First-principles data

Within B2GP-PLYP-D3(BJ)//ωB97X-D3(BJ), gaseous InCl(OtBu) (name: (tert-butoxo)chloroindium) (remark: not checked against measurements) is found to have an ionisation energy (vertical) of 8.24 eV, an EA_vert of 2.30 eV, an EA (adiabatic) of 2.98 eV and a vertical detachment energy of the anion of 3.52 eV.
gaseous SiEt3 (name: triethylsilicon) was studied in PBE0-D3(BJ)//ωB97X-D3(BJ) (remark: not checked against measurements), where its ionisation energy (vertical) equals 7.05 eV, its IE_ad equals 6.01 eV, its EA_vert equals 0.25 eV and its vertical detachment energy of the anion equals 1.38 eV.
Within ωB97M-V//ωB97X-D3(BJ), gaseous WF3(NH2) (name: amidotrifluorotungsten) (remark: not checked against measurements) is found to have an ionisation energy (vertical) of 9.11 eV, an IE_ad of 7.82 eV, an EA_vert of 1.06 eV and an EA (adiabatic) of 1.44 eV.
Within ωB97M-V//ωB97X-D3(BJ), gaseous dmp (name: 3-dimethylaminopropyl radical) (remark: not checked against measurements) is found to have an ionisation energy (vertical) of 7.97 eV, an adiabatic ionization potential with rearrangement of the cation of 4.93 eV and a vertical detachment energy of the anion of 0.49 eV.
Within B2GP-PLYP-D3(BJ)//ωB97X-D3(BJ), gaseous B(O)H (name: hydridooxoboron) (remark: not checked against measurements) is found to have an ionisation energy (vertical) of 13.59 eV and an IE_ad of 13.20 eV.
gaseous SbFCl2 (name: dichlorofluoroantimony) was studied in CCSD(T)//ωB97X-D3(BJ) (remark: not checked against measurements), where its ionisation energy (vertical) equals 11.01 eV, its IE_ad equals 10.70 eV, its EA_vert equals 0.32 eV, its EA (adiabatic) equals 1.66 eV and its vertical detachment energy of the anion equals 3.48 eV.
Within CCSD(T)//ωB97X-D3(BJ), gaseous VH4 (name: vanadium tetrahydride) (remark: not checked against measurements) is found to have an ionisation energy (vertical) of 9.18 eV, an EA_vert of 2.16 eV and an EA (adiabatic) of 2.44 eV.
Within ωB97M-V//ωB97X-D3(BJ), gaseous Hnacnac (name: N,N'-dimethyl-2,4-pentanediimine (enamine)) is found to have an ionisation energy (vertical) of 7.03 eV and an IE_ad of 6.85 eV.
Within r²SCAN-D4//ωB97X-D3(BJ), gaseous SiCl3(NCO) (name: trichloro(isocyanato)silane) (remark: not checked against measurements) is found to have an ionisation energy (vertical) of 10.86 eV, an IE_ad of 10.80 eV, an EA (adiabatic) of 0.86 eV and a vertical detachment energy of the anion of 2.97 eV.
Within B2GP-PLYP-D3(BJ)//ωB97X-D3(BJ), gaseous AlMe2(NMe3) (name: dimethyl(trimethylamine)aluminium) (remark: not checked against measurements) is found to have an ionisation energy (vertical) of 5.58 eV, an IE_ad of 4.58 eV, an EA (adiabatic) of 0.04 eV and a vertical detachment energy of the anion of 0.60 eV.
Within B2GP-PLYP-D3(BJ)//ωB97X-D3(BJ), gaseous Si(NCO)3 (name: tris(isocyanato)silicon) (remark: not checked against measurements) is found to have an ionisation energy (vertical) of 8.63 eV, an IE_ad of 7.22 eV, an EA_vert of 1.83 eV, an EA (adiabatic) of 2.82 eV and a vertical detachment energy of the anion of 3.74 eV.
Within CCSD(T)//ωB97X-D3(BJ), gaseous GeBr2I (name: dibromoiodogermyl radical) (remark: not checked against measurements) is found to have an ionisation energy (vertical) of 8.68 eV, an IE_ad of 7.87 eV and an EA (adiabatic) of 3.82 eV.
Within ωB97M-V//ωB97X-D3(BJ), gaseous LaOBr (name: bromooxolanthanum) (remark: not checked against measurements) is found to have an ionisation energy (vertical) of 9.08 eV, an IE_ad of 8.93 eV, an EA_vert of 0.91 eV, an EA (adiabatic) of 0.94 eV and a vertical detachment energy of the anion of 1.03 eV.
gaseous AlHCl (name: chlorohydridoaluminium) was studied in PBE0-D3(BJ)//ωB97X-D3(BJ) (remark: not checked against measurements), where its ionisation energy (vertical) equals 8.39 eV, its EA_vert equals 1.07 eV, its EA (adiabatic) equals 1.49 eV and its vertical detachment energy of the anion equals 1.84 eV.
Within ωB97M-V//ωB97X-D3(BJ), gaseous 4-ClC6H4NH2 (name: 4-chloroaniline) is found to have an ionisation energy (vertical) of 7.92 eV and an IE_ad of 7.58 eV.
Within ωB97M-V//ωB97X-D3(BJ), gaseous TiCp (name: (cyclopentadienyl)titanium) (remark: not checked against measurements; a ground state's spin is unsure) is found to have an ionisation energy (vertical) of 5.48 eV, an IE_ad of 5.41 eV, an EA_vert of 0.45 eV, an EA (adiabatic) of 0.54 eV and a vertical detachment energy of the anion of 0.56 eV.
Within CCSD(T)//ωB97X-D3(BJ), gaseous IrI4 (name: iridium tetraiodide) (remark: not checked against measurements) is found to have an ionisation energy (vertical) of 8.12 eV and an IE_ad of 8.00 eV.
Within ωB97M-V//ωB97X-D3(BJ), gaseous GaCl2(OH2) (name: aquadichlorogallium) (remark: not checked against measurements) is found to have an ionisation energy (vertical) of 8.57 eV, an IE_ad of 6.98 eV, an EA_vert of 1.80 eV, an adiabatic electron affinity (anion is a weakly bound complex of fragments) of 3.00 eV and an anion vertical detachment energy (anion consists of loosely bound fragments) of 4.19 eV.
Within B2GP-PLYP-D3(BJ)//ωB97X-D3(BJ), gaseous As(NH2)2 (name: diamidoarsenic) (remark: not checked against measurements) is found to have an ionisation energy (vertical) of 6.94 eV, an IE_ad of 6.31 eV, an EA (adiabatic) of 0.57 eV and a vertical detachment energy of the anion of 0.88 eV.
Within r²SCAN-D4//ωB97X-D3(BJ), gaseous SH(NEtMe) (name: (ethylmethylamido)hydridosulfur) (remark: not checked against measurements) is found to have an ionisation energy (vertical) of 8.76 eV, an IE_ad of 7.45 eV, an adiabatic electron affinity (anion is a weakly bound complex of fragments) of 0.45 eV and an anion vertical detachment energy (anion consists of loosely bound fragments) of 2.56 eV.
Within PBE0-D3(BJ)//ωB97X-D3(BJ), gaseous IrClBr3 (name: tribromochloroiridium) (remark: not checked against measurements; a ground state's spin is unsure) is found to have an ionisation energy (vertical) of 9.02 eV, an IE_ad of 8.75 eV, an EA_vert of 3.40 eV and an EA (adiabatic) of 4.35 eV.
gaseous PtMe3 (name: trimethylplatinum) was studied in r²SCAN-D4//ωB97X-D3(BJ) (remark: not checked against measurements), where its ionisation energy (vertical) equals 7.37 eV, its IE_ad equals 6.50 eV, its EA_vert equals 0.83 eV, its EA (adiabatic) equals 1.75 eV and its vertical detachment energy of the anion equals 2.39 eV.
gaseous GeMeBr (name: bromo(methyl)germanium) was studied in r²SCAN-D4//ωB97X-D3(BJ) (remark: not checked against measurements), where its ionisation energy (vertical) equals 8.80 eV, its IE_ad equals 8.50 eV, its EA_vert equals 1.05 eV, its EA (adiabatic) equals 1.23 eV and its vertical detachment energy of the anion equals 1.36 eV.
Within B2GP-PLYP-D3(BJ)//ωB97X-D3(BJ), gaseous AlCpH2 (name: (cyclopentadienyl)dihydridoaluminium) (remark: not checked against measurements) is found to have an ionisation energy (vertical) of 8.53 eV and an IE_ad of 8.27 eV.